1. Hf6C (P-31m): r2SCAN rigidity modulus 76 GPa, Young's modulus (Y) 189 GPa